With DFT-PBE, we obtain for nitratine (nitrate of soda) (No. 167) a computed E_gap of 2.8 eV.